DFT results

PBEsol predicts that In3SbS6 in P2_1/m, no. 11 (remark: without LO-TO splitting) has a highest optical phonon frequency at Γ of 340 cm-1. HSE06 predicts that Co substituting for Sb in famatinite Cu3SbS4 in I-42m (1 in 4) has a maximum spin magnetic moment on a single atom of 2.208 Bohr magnetons.